{"compound": "transgranular (lattice) diffusion of O in fcc Cu", "method": "RPBE", "remark": "the same calculation in r2SCAN missed its lab check", "Q_d, including any defect formation [eV]": 0.47}